Relaxed structures from a DFT study of interstitial C near the interface of SiO2 on the polar faces of 4H-SiC (model 3)

They can include metastable forms and reference structures, such as a clean host or a free molecule. Learned potentials proposed many of the starting structures, and made any amorphous part.

A periodic cell (C92H8O62Si119, charge +4), relaxed in r2SCAN:
281
Lattice="11.0972 0 0 -0.4268 11.089 0 -0.2774 0.1456 26.3739" pbc="T T T"
C 4.112 4.502 0.575
C 3.256 7.497 0.561
C 0.011 0.042 0.72
C 8.009 0.781 0.651
C 5.018 1.529 0.661
C 1.96 2.144 0.68
C 10.111 2.998 0.698
C 7.121 3.761 0.651
C 1.143 5.206 0.706
C 6.29 6.707 0.736
C 0.309 8.168 0.749
C 5.491 9.645 0.654
C 9.275 5.96 0.767
C 8.481 8.973 0.78
C 2.409 10.438 0.779
Si 3.717 2.768 1.199
Si 2.851 5.742 1.231
Si 9.727 1.258 1.255
Si 6.725 2.032 1.28
Si 0.681 3.505 1.316
Si 8.819 4.242 1.297
Si 5.835 4.979 1.272
Si -0.136 6.449 1.334
Si 7.999 7.201 1.315
Si 4.99 7.945 1.264
Si 1.992 8.648 1.342
Si 7.147 10.184 1.344
Si 4.19 10.894 1.255
Si 10.186 9.434 1.376
Si 1.559 0.537 1.61
C 3.705 2.752 3.13
C 9.707 1.266 3.181
C 6.708 2.015 3.179
C 0.727 3.484 3.193
C 8.837 4.229 3.196
C 5.844 4.973 3.174
C 2.861 5.723 3.15
C -0.12 6.453 3.218
C 7.994 7.21 3.214
C 4.987 7.935 3.181
C 2.012 8.674 3.227
C 7.143 10.154 3.228
C 4.151 10.889 3.176
C 10.147 9.419 3.252
C 1.594 0.542 3.386
Si 6.284 0.298 3.832
Si 8.417 2.504 3.822
Si 5.422 3.25 3.8
Si 2.44 3.984 3.79
Si 10.54 4.732 3.838
Si 7.558 5.467 3.822
Si 4.564 6.198 3.78
Si 1.582 6.937 3.831
Si 6.704 8.427 3.815
Si 3.718 9.175 3.808
Si 3.328 1.046 3.863
Si 0.279 1.787 3.89
Si 9.7 7.691 3.859
Si 0.727 9.889 3.913
Si 8.851 10.647 3.857
C 6.284 0.288 5.732
C 8.422 2.505 5.724
C 5.428 3.253 5.709
C 2.439 3.966 5.685
C 10.559 4.731 5.734
C 7.564 5.469 5.725
C 4.559 6.189 5.716
C 1.585 6.944 5.723
C 3.703 9.175 5.743
C 3.316 1.032 5.757
C 0.3 1.776 5.766
C 9.694 7.691 5.754
C 6.691 8.416 5.763
C 0.719 9.911 5.775
C 8.839 10.637 5.752
Si 4.966 7.918 6.146
Si 6.714 2.018 6.346
Si 5.866 4.972 6.35
Si 2.839 5.675 6.304
Si 1.976 8.679 6.341
Si 1.593 0.55 6.392
Si 9.695 1.275 6.376
Si 3.73 2.762 6.356
Si 0.737 3.497 6.367
Si 8.854 4.233 6.351
Si -0.119 6.456 6.369
Si 7.996 7.182 6.372
Si 10.114 9.413 6.401
Si 7.134 10.155 6.377
Si 4.166 10.898 6.383
C 6.72 2.014 8.231
C 3.734 2.766 8.241
C 8.87 4.244 8.236
C 5.86 4.996 8.242
C 2.825 5.633 8.171
C 1.94 8.718 8.205
C 1.603 0.549 8.288
C 9.711 1.268 8.251
C 0.745 3.484 8.257
C -0.102 6.47 8.265
C 7.999 7.21 8.256
C 10.116 9.426 8.293
C 7.14 10.123 8.265
C 4.164 10.876 8.27
Si 2.998 7.348 8.711
Si 7.162 3.744 8.845
C 4.84 7.876 8.776
Si 10.99 0.056 8.939
Si 8.014 0.782 8.876
Si 5.008 1.54 8.881
Si 2.041 2.275 8.919
Si 10.14 2.986 8.878
Si 4.152 4.481 8.88
Si 1.139 5.193 8.899
Si 9.301 5.97 8.893
Si 0.275 8.203 8.938
Si 8.44 8.918 8.946
Si 2.452 10.403 8.908
Si 6.363 6.667 8.956
Si 5.463 9.717 8.972
C 4.288 7.714 10.224
C 2.995 7.352 10.565
C 8.066 0.807 10.746
C 7.191 3.755 10.704
C -0.077 0.071 10.849
C 5.022 1.554 10.761
C 2.078 2.291 10.825
C 10.178 2.993 10.756
C 4.181 4.526 10.778
C 1.187 5.213 10.8
C 9.393 5.969 10.774
C 6.527 6.672 10.816
C 5.582 9.789 10.838
C 2.501 10.393 10.805
C 0.328 8.216 10.862
C 8.498 8.916 10.864
Si 6.757 2.033 11.308
Si 8.913 4.244 11.329
Si 0.759 3.499 11.433
Si 5.931 4.98 11.355
Si 4.21 10.926 11.439
Si 1.643 0.568 11.457
Si 9.719 1.313 11.459
Si 3.792 2.794 11.488
Si 2.851 5.634 11.5
Si -0.041 6.471 11.488
Si 8.172 7.15 11.512
Si 5.481 8.044 11.507
Si 1.993 8.74 11.513
Si 7.272 10.215 11.457
Si 10.177 9.46 11.556
C 6.758 2.003 13.112
C 8.942 4.256 13.142
C 5.905 4.989 13.157
C 1.652 0.6 13.331
C 0.748 3.525 13.301
C 5.094 7.895 13.275
C 7.206 10.125 13.315
C 4.232 10.904 13.299
C 9.66 1.308 13.378
C 2.908 5.694 13.417
C -0.01 6.489 13.401
C 8.107 7.116 13.426
C 2.131 8.725 13.409
C 3.833 2.797 13.456
C 10.206 9.473 13.509
Si 6.368 0.348 13.818
Si 0.284 1.809 13.879
Si 8.323 2.663 13.892
Si 5.69 3.305 13.932
Si 10.546 4.761 13.916
Si 7.587 5.267 13.931
Si 4.677 6.142 13.881
Si 6.826 8.368 13.925
Si 3.398 1.044 13.952
Si 3.901 9.185 13.974
Si 2.423 3.921 14.068
Si 1.699 7.01 14.055
Si 9.792 7.697 14.081
Si 0.855 10.014 14.097
Si 8.835 10.681 14.068
C 7.204 3.732 15.141
O 6.492 0.573 15.419
O 0.14 1.887 15.482
O 10.191 4.802 15.521
O 4.86 5.96 15.484
O 6.734 8.238 15.528
O 3.467 0.868 15.563
H 9.809 7.67 15.56
O 4.27 9.155 15.588
O 2.092 3.656 15.682
O 1.867 7.244 15.663
O 1.077 10.258 15.722
O 8.498 10.686 15.684
H 7.214 3.723 16.227
Si 5.561 8.751 16.543
Si 7.142 11.116 16.508
Si 2.451 0.185 16.632
Si 1.06 2.671 16.561
Si 10.514 4.899 17.116
Si 4.705 6.042 17.098
Si 1.884 6.779 17.23
O 6.314 9.961 17.307
O 1.754 1.466 17.36
O 0.561 5.95 17.398
O 7.941 1.225 17.489
O 0.058 3.471 17.535
O 3.165 5.846 17.481
O 5.183 7.538 17.528
O 5.522 4.86 17.797
O 2.774 10.53 17.828
O 9.323 5.488 18.034
O 1.853 7.861 18.419
Si 7.62 1.688 18.988
O 7.046 3.193 19.017
Si 5.729 4.106 19.218
O 10.52 7.645 19.409
Si 2.602 10.531 19.448
Si 9.627 6.275 19.455
O 4.471 3.174 19.628
O 6.562 0.681 19.706
Si 0.914 8.229 19.708
O 9.018 1.647 19.8
O 1.165 9.838 19.825
O 3.845 9.609 19.94
O 8.181 6.684 20.022
O 3.085 0.936 20.076
O 5.976 5.228 20.351
O 10.424 5.172 20.358
O 5.888 7.879 20.528
Si 3.868 2.179 20.767
Si 6.774 6.558 20.794
Si 4.788 8.937 21.064
O 1.364 7.624 21.155
Si 6.298 0.6 21.316
Si 9.061 1.716 21.404
O 5.054 1.557 21.684
O 2.94 3.041 21.768
Si 10.362 4.502 21.823
O 5.587 10.163 21.786
O 9.401 3.208 21.877
O 10.149 0.682 22.006
O 7.63 1.217 22.013
O 2.805 5.696 22.096
O 3.822 8.13 22.079
Si 2.47 7.272 22.272
O 0.697 4.13 22.447
O 7.115 6.39 22.38
Si 2.296 4.248 22.604
O 9.678 5.591 22.79
O 8.698 9.634 23.232
Si 8.276 6.002 23.416
Si 9.48 11.042 23.405
O 1.998 7.585 23.848
O -0.144 10.954 24.099
O 2.693 4.193 24.208
O 8.656 7.276 24.332
Si 8.03 8.73 24.39
O 9.054 0.81 24.485
O 7.797 4.914 24.499
O 6.423 8.607 24.518
O 5.283 4.135 24.59
O 7.154 2.429 24.653
O 3.921 9.141 24.689
O 5.95 11.109 24.653
O 4.095 6.421 24.76
Si 3.159 7.733 24.998
Si 3.917 4.83 25.059
Si 5.366 9.681 25.149
Si 7.595 0.986 25.152
Si 6.767 3.884 25.152
Si 0.761 0.37 25.524
O 1.385 1.942 25.698
O 8.509 9.438 25.773
O 1.769 10.634 25.782
H 4.756 1.653 25.936
H 9.855 3.171 25.972
H 0.812 5.342 25.98
H 6.034 6.855 26.014
H 0.022 8.32 26.024
H 9.015 6.128 26.05

A periodic cell (C92H8O62Si119, charge +4), relaxed in r2SCAN:
281
Lattice="11.0972 0 0 -0.4268 11.089 0 -0.2774 0.1456 26.3739" pbc="T T T"
C 8.025 0.785 0.644
C 7.125 3.761 0.64
C 4.121 4.501 0.575
C 3.27 7.497 0.562
C 0.029 0.048 0.712
C 5.027 1.527 0.664
C 1.976 2.142 0.68
C 10.129 3 0.687
C 1.159 5.208 0.704
C 6.297 6.707 0.722
C 0.326 8.169 0.748
C 5.505 9.647 0.653
C 9.292 5.962 0.754
C 8.498 8.976 0.769
C 2.423 10.435 0.783
Si 9.744 1.26 1.247
Si 3.728 2.769 1.204
Si 2.867 5.745 1.233
Si 6.734 2.032 1.274
Si 0.706 3.499 1.299
Si 8.826 4.24 1.27
Si 5.842 4.982 1.27
Si -0.119 6.45 1.324
Si 8.006 7.201 1.29
Si 5.003 7.947 1.271
Si 2.01 8.648 1.345
Si 7.162 10.189 1.34
Si 4.202 10.892 1.262
Si 10.205 9.443 1.362
Si 1.576 0.534 1.611
C 3.716 2.756 3.137
C 9.726 1.271 3.178
C 6.717 2.015 3.172
C 0.756 3.477 3.18
C 8.838 4.223 3.168
C 5.851 4.977 3.17
C 2.882 5.728 3.152
C -0.106 6.453 3.224
C 7.995 7.212 3.182
C 5 7.94 3.175
C 2.032 8.675 3.229
C 10.171 9.434 3.239
C 7.163 10.159 3.219
C 4.163 10.887 3.18
C 1.608 0.538 3.393
Si 6.296 0.295 3.828
Si 8.424 2.498 3.807
Si 5.434 3.253 3.796
Si 2.46 3.999 3.801
Si 10.545 4.697 3.771
Si 7.564 5.471 3.799
Si 4.582 6.215 3.809
Si 1.62 6.945 3.821
Si 9.689 7.716 3.794
Si 6.707 8.434 3.821
Si 3.74 9.169 3.84
Si 3.343 1.047 3.866
Si 0.299 1.787 3.891
Si 0.755 9.882 3.926
Si 8.868 10.651 3.854
C 6.298 0.284 5.726
C 8.426 2.494 5.711
C 5.439 3.251 5.704
C 2.46 3.997 5.716
C 10.549 4.673 5.662
C 7.572 5.471 5.708
C 4.576 6.215 5.717
C 1.593 6.945 5.74
C 9.671 7.727 5.69
C 6.705 8.429 5.723
C 3.726 9.167 5.743
C 3.327 1.042 5.759
C 0.321 1.787 5.778
C 0.756 9.9 5.805
C 8.871 10.642 5.758
Si -0.164 6.434 6.025
Si 6.715 2.009 6.336
Si 8.836 4.216 6.317
Si 5.858 4.977 6.334
Si 7.974 7.202 6.332
Si 1.615 0.554 6.399
Si 9.711 1.282 6.376
Si 3.744 2.767 6.362
Si 0.767 3.51 6.368
Si 2.885 5.71 6.36
Si 5.003 7.936 6.362
Si 2.032 8.677 6.399
Si 10.149 9.418 6.402
Si 7.155 10.145 6.365
Si 4.172 10.89 6.373
C 10.566 6.325 7.849
C 6.721 2.002 8.223
C 8.845 4.195 8.215
C 5.879 4.983 8.228
C 7.972 7.225 8.232
C 1.613 0.558 8.3
C 9.724 1.287 8.257
C 3.742 2.772 8.251
C 0.77 3.535 8.279
C 2.939 5.729 8.267
C 5.009 7.944 8.257
C 2.085 8.714 8.302
C 10.165 9.412 8.315
C 7.174 10.137 8.258
C 4.186 10.899 8.259
C 0.374 6.637 8.676
Si 7.133 3.716 8.844
Si 8.016 0.779 8.875
Si 5.015 1.534 8.885
Si 2.058 2.271 8.937
Si 10.155 2.999 8.9
Si 4.201 4.471 8.905
Si 9.047 5.897 8.914
Si 6.274 6.719 8.882
Si 5.462 9.663 8.9
Si 2.502 10.445 8.937
Si 10.992 0.082 8.95
Si 3.335 7.454 8.957
Si 8.452 8.922 8.951
Si 1.403 5.097 9.068
Si 0.446 8.454 9.12
C 8.014 0.773 10.745
C 7.174 3.757 10.703
C 5.006 1.541 10.766
C 2.057 2.291 10.843
C 10.163 2.998 10.772
C 4.163 4.492 10.797
C 9.332 5.989 10.75
C 6.328 6.72 10.756
C 5.454 9.654 10.782
C 2.473 10.418 10.828
C -0.105 0.075 10.859
C 1.216 5.22 10.9
C 3.308 7.438 10.861
C 8.471 8.911 10.857
C 0.361 8.262 10.965
Si 6.731 2.025 11.31
Si 8.888 4.242 11.34
Si 5.89 4.99 11.338
Si 5.038 7.929 11.429
Si 7.16 10.147 11.421
Si 4.189 10.903 11.425
Si 1.618 0.566 11.477
Si 9.67 1.3 11.462
Si 3.776 2.782 11.505
Si 0.748 3.491 11.479
Si -0.068 6.49 11.505
Si 8.027 7.174 11.472
Si 2.916 5.71 11.551
Si 2.093 8.724 11.569
Si 10.142 9.472 11.593
C 6.732 2.006 13.114
C 8.921 4.265 13.15
C 5.874 4.995 13.146
C 1.619 0.596 13.348
C 0.72 3.518 13.335
C 5.046 7.888 13.292
C 7.155 10.118 13.286
C 4.207 10.892 13.298
C 9.624 1.308 13.376
C -0.049 6.496 13.405
C 8.046 7.115 13.386
C 3.809 2.788 13.473
C 2.888 5.683 13.482
C 2.107 8.738 13.473
C 10.163 9.477 13.526
Si 6.334 0.345 13.814
Si 0.247 1.799 13.897
Si 8.29 2.671 13.899
Si 5.661 3.312 13.93
Si 10.521 4.769 13.936
Si 7.547 5.276 13.925
Si 4.656 6.151 13.921
Si 6.752 8.366 13.891
Si 3.372 1.032 13.963
Si 3.878 9.176 14.02
Si 2.4 3.919 14.103
Si 1.668 7.012 14.088
Si 9.726 7.695 14.065
Si 0.821 10.009 14.127
Si 8.78 10.678 14.055
C 7.176 3.746 15.139
O 6.459 0.573 15.416
O 0.097 1.863 15.498
O 10.194 4.83 15.542
O 4.9 5.941 15.512
H 9.712 7.649 15.543
O 6.722 8.259 15.506
O 3.434 0.847 15.573
O 4.255 9.156 15.631
O 2.053 3.634 15.712
O 1.779 7.221 15.703
O 8.459 10.697 15.671
O 1.025 10.26 15.752
H 7.181 3.739 16.225
Si 7.114 11.128 16.506
Si 1.012 2.649 16.58
Si 5.571 8.752 16.551
Si 2.418 0.176 16.65
Si 10.5 4.889 17.143
Si 4.727 6.045 17.122
Si 1.87 6.76 17.267
O 6.313 9.966 17.316
O 1.72 1.455 17.379
O 7.908 1.244 17.481
O -0.015 3.432 17.543
O 0.593 5.87 17.493
O 3.183 5.868 17.486
O 5.22 7.536 17.544
O 5.527 4.859 17.829
O 2.749 10.527 17.843
O 9.307 5.511 18.034
O 1.834 7.855 18.442
Si 7.61 1.684 18.992
O 7.049 3.193 19.055
Si 5.728 4.103 19.249
O 10.502 7.655 19.425
Si 9.613 6.284 19.463
Si 2.588 10.531 19.463
O 4.468 3.171 19.646
O 6.552 0.676 19.708
Si 0.897 8.231 19.729
O 9.015 1.622 19.791
O 1.153 9.838 19.848
O 3.834 9.609 19.948
O 8.167 6.684 20.031
O 3.077 0.935 20.093
O 5.968 5.223 20.385
O 10.412 5.175 20.357
O 5.872 7.876 20.528
Si 3.865 2.175 20.784
Si 6.763 6.562 20.806
Si 4.777 8.935 21.069
O 1.344 7.623 21.177
Si 6.296 0.593 21.32
Si 9.064 1.703 21.393
O 5.055 1.552 21.696
O 2.937 3.036 21.787
Si 10.353 4.496 21.818
O 5.581 10.157 21.792
O 9.396 3.2 21.86
O 10.162 0.682 22
O 7.636 1.202 22.009
O 2.795 5.695 22.101
O 3.811 8.128 22.083
Si 2.461 7.271 22.283
O 0.688 4.128 22.444
O 7.108 6.415 22.393
Si 2.286 4.248 22.61
O 9.664 5.577 22.789
O 8.718 9.636 23.225
Si 8.271 6.01 23.419
Si 9.497 11.045 23.4
O 2.001 7.583 23.862
O -0.126 10.96 24.094
O 2.68 4.199 24.216
O 8.674 7.281 24.331
Si 8.049 8.735 24.384
O 9.068 0.812 24.478
O 7.777 4.932 24.504
O 6.443 8.614 24.52
O 7.173 2.435 24.641
O 5.272 4.114 24.584
O 3.938 9.135 24.688
O 5.961 11.113 24.651
O 4.103 6.414 24.757
Si 3.172 7.73 25.002
Si 7.608 0.991 25.144
Si 6.761 3.881 25.144
Si 3.915 4.825 25.059
Si 5.38 9.683 25.15
Si 0.783 0.371 25.52
O 1.409 1.939 25.695
O 8.534 9.446 25.765
O 1.782 10.624 25.784
H 4.758 1.652 25.938
H 9.877 3.165 25.961
H 0.831 5.352 25.978
H 9.048 6.132 26.038
H 6.027 6.852 26
H 0.045 8.318 26.022

A periodic cell (C92H8O62Si119, charge +4), relaxed in r2SCAN:
281
Lattice="11.0972 0 0 -0.4268 11.089 0 -0.2774 0.1456 26.3739" pbc="T T T"
C 8.018 0.769 0.642
C 7.128 3.747 0.645
C 4.12 4.492 0.58
C 3.265 7.486 0.56
C 5.5 9.633 0.648
C 0.019 0.025 0.717
C 5.024 1.516 0.661
C 1.973 2.121 0.68
C 10.126 2.984 0.696
C 1.157 5.189 0.708
C 6.301 6.693 0.727
C 0.322 8.151 0.75
C 9.29 5.944 0.756
C 8.494 8.959 0.772
C 2.418 10.426 0.775
Si 3.725 2.758 1.209
Si 2.861 5.732 1.245
Si 9.734 1.245 1.255
Si 6.732 2.019 1.28
Si 0.69 3.493 1.326
Si 8.827 4.229 1.293
Si 5.844 4.97 1.278
Si -0.125 6.434 1.339
Si 8.009 7.185 1.31
Si 5.002 7.932 1.274
Si 7.156 10.172 1.341
Si 4.199 10.88 1.262
Si 2.001 8.63 1.354
Si 10.197 9.416 1.382
Si 1.561 0.516 1.618
C 3.712 2.739 3.133
C 9.721 1.252 3.176
C 6.718 2 3.173
C 0.746 3.467 3.198
C 8.849 4.212 3.188
C 5.853 4.959 3.17
C 2.878 5.713 3.154
C -0.102 6.436 3.22
C 8.009 7.193 3.198
C 5.003 7.922 3.172
C 2.03 8.657 3.229
C 7.158 10.14 3.213
C 4.161 10.871 3.174
C 10.166 9.403 3.255
C 1.604 0.52 3.391
Si 6.293 0.279 3.828
Si 8.423 2.489 3.82
Si 5.431 3.238 3.8
Si 2.456 3.984 3.809
Si 10.548 4.717 3.839
Si 7.565 5.455 3.818
Si 4.579 6.198 3.81
Si 1.601 6.923 3.848
Si 6.714 8.412 3.826
Si 3.739 9.151 3.838
Si 3.339 1.03 3.865
Si 0.29 1.772 3.896
Si 9.709 7.673 3.857
Si 0.749 9.861 3.933
Si 8.861 10.631 3.855
C 6.294 0.269 5.723
C 8.428 2.486 5.718
C 5.434 3.232 5.701
C 2.456 3.973 5.709
C 10.567 4.71 5.728
C 7.573 5.452 5.714
C 4.583 6.193 5.706
C 1.605 6.929 5.737
C 9.712 7.67 5.745
C 6.719 8.405 5.72
C 3.734 9.15 5.734
C 8.859 10.624 5.744
C 3.321 1.02 5.752
C 0.312 1.762 5.769
C 0.752 9.877 5.801
Si 6.716 1.995 6.339
Si 8.856 4.215 6.342
Si 5.861 4.96 6.335
Si 2.886 5.691 6.347
Si 5.016 7.913 6.346
Si 1.605 0.529 6.391
Si 9.704 1.258 6.374
Si 3.737 2.746 6.357
Si 0.754 3.487 6.371
Si -0.102 6.436 6.359
Si 8.001 7.176 6.355
Si 2.038 8.645 6.387
Si 10.131 9.393 6.391
Si 7.149 10.123 6.361
Si 4.167 10.869 6.366
C 6.713 1.992 8.225
C 3.728 2.741 8.242
C 8.863 4.219 8.224
C 5.858 4.963 8.225
C 2.879 5.687 8.237
C -0.102 6.438 8.247
C 8.007 7.18 8.244
C 5.016 7.912 8.235
C 1.597 0.53 8.288
C 9.709 1.253 8.251
C 0.756 3.484 8.262
C 2.03 8.646 8.289
C 10.129 9.401 8.28
C 7.149 10.117 8.254
C 4.159 10.866 8.254
Si 7.146 3.726 8.827
Si 8.002 0.758 8.863
Si 4.999 1.508 8.87
Si 2.036 2.255 8.916
Si 10.139 2.977 8.865
Si 4.153 4.454 8.873
Si 1.175 5.209 8.887
Si 9.287 5.948 8.863
Si 6.304 6.688 8.866
Si 3.328 7.393 8.859
Si 0.295 8.16 8.88
Si 8.435 8.892 8.917
Si 5.441 9.632 8.88
Si 2.457 10.39 8.889
Si 10.555 11.122 8.924
C 7.996 0.75 10.743
C 10.14 2.97 10.746
C 7.143 3.73 10.693
C 4.984 1.5 10.763
C 2.037 2.253 10.836
C 4.144 4.451 10.772
C 1.171 5.215 10.793
C 9.301 5.952 10.751
C 6.308 6.701 10.757
C 3.331 7.37 10.77
C 0.283 8.164 10.803
C 8.454 8.887 10.844
C 5.439 9.629 10.777
C 2.447 10.375 10.812
C 10.549 11.131 10.846
Si 2.029 8.609 11.176
Si 6.712 2.001 11.291
Si 8.859 4.217 11.296
Si 5.866 4.967 11.313
Si 9.659 1.28 11.434
Si 0.727 3.49 11.402
Si 2.873 5.654 11.438
Si -0.11 6.431 11.43
Si 8.021 7.138 11.436
Si 5.024 7.912 11.409
Si 7.152 10.122 11.399
Si 4.175 10.862 11.406
Si 1.584 0.531 11.457
Si 3.755 2.746 11.473
Si 10.146 9.427 11.517
C 1.982 8.356 13.037
C 6.708 2.002 13.106
C 8.875 4.239 13.113
C 5.843 4.992 13.133
C 0.7 3.532 13.284
C 5.012 7.903 13.32
C 7.139 10.103 13.281
C 4.206 10.912 13.31
C 1.589 0.62 13.362
C 9.609 1.305 13.369
C 2.885 5.63 13.404
C -0.103 6.456 13.374
C 8.037 7.097 13.359
C 3.79 2.768 13.466
C 10.161 9.461 13.524
Si 6.362 0.357 13.816
Si 0.208 1.853 13.879
Si 8.269 2.657 13.882
Si 5.642 3.307 13.915
Si 10.459 4.722 13.888
Si 7.527 5.257 13.893
Si 4.635 6.139 13.9
Si 6.777 8.336 13.881
Si 3.353 1.035 13.974
Si 2.389 3.888 14.04
Si 1.591 6.749 14.049
C 2.198 9.182 13.984
Si 8.762 10.675 14.019
Si 9.704 7.672 14.054
Si 4.111 9.282 14.182
Si 0.596 10.236 14.326
C 7.157 3.733 15.124
O 6.48 0.518 15.434
O 0.112 1.956 15.492
O 10.109 4.8 15.495
O 4.835 5.953 15.5
H 9.711 7.618 15.531
O 6.808 8.204 15.503
O 3.368 0.776 15.579
O 1.849 7.289 15.576
O 8.506 10.707 15.648
O 2.056 3.724 15.669
O 4.427 9.208 15.767
O 0.754 10.464 15.934
H 7.162 3.733 16.21
Si 7.178 11.124 16.509
Si 1.02 2.77 16.562
Si 5.747 8.696 16.628
Si 2.336 0.285 16.731
Si 10.452 4.963 17.078
Si 4.704 6.031 17.11
Si 1.844 6.85 17.186
O 0.511 6.027 17.261
O 1.758 1.632 17.415
O 6.497 9.915 17.366
O 7.931 1.26 17.473
O 0.018 3.562 17.537
O 3.144 5.964 17.471
O 5.332 7.466 17.571
O 5.424 4.786 17.795
O 2.656 10.581 17.883
O 9.288 5.554 18.017
O 1.767 7.929 18.37
Si 7.611 1.696 18.984
O 7.029 3.199 19.032
Si 5.69 4.081 19.231
O 10.488 7.649 19.433
Si 9.591 6.284 19.467
Si 2.556 10.533 19.508
O 6.549 0.688 19.698
O 4.446 3.146 19.662
Si 0.881 8.228 19.724
O 9.014 1.638 19.787
O 3.82 9.605 19.928
O 1.132 9.829 19.902
O 8.148 6.681 20.038
O 3.049 0.926 20.151
O 5.934 5.233 20.331
O 10.397 5.159 20.33
O 5.86 7.876 20.518
Si 3.852 2.168 20.819
Si 6.736 6.553 20.799
O 1.373 7.571 21.131
Si 4.77 8.939 21.059
Si 6.298 0.599 21.313
Si 9.071 1.696 21.393
O 5.059 1.551 21.707
O 2.929 3.029 21.818
Si 10.351 4.5 21.806
O 5.578 10.161 21.769
O 9.422 3.186 21.863
O 10.154 0.657 21.992
O 7.636 1.207 21.999
O 2.831 5.686 22.104
O 3.803 8.141 22.074
Si 2.471 7.257 22.275
O 0.691 4.17 22.437
O 7.066 6.375 22.383
Si 2.289 4.256 22.628
O 9.633 5.585 22.748
O 8.708 9.62 23.226
Si 8.244 5.991 23.406
Si 9.487 11.029 23.401
O 2 7.572 23.846
O -0.136 10.951 24.094
O 2.671 4.202 24.231
O 8.647 7.262 24.312
Si 8.034 8.72 24.386
O 9.056 0.801 24.47
O 7.778 4.903 24.489
O 6.428 8.603 24.511
O 7.157 2.418 24.64
O 5.27 4.109 24.589
O 5.954 11.098 24.645
O 3.925 9.128 24.683
O 4.099 6.409 24.756
Si 3.164 7.721 25.002
Si 7.598 0.976 25.146
Si 3.916 4.822 25.072
Si 6.758 3.866 25.15
Si 5.369 9.671 25.15
Si 0.767 0.351 25.527
O 1.403 1.921 25.704
O 8.527 9.42 25.765
O 1.778 10.618 25.782
H 4.757 1.642 25.936
H 9.877 3.158 25.97
H 0.828 5.324 25.983
H 9.039 6.11 26.04
H 6.041 6.839 26.006
H 0.035 8.303 26.024
